* MoTi2Al6 [C222]: PBEsol+SOC electronic DOS in a window of about ±0.2 eV centered on the Fermi energy 0.934 states/eV per atom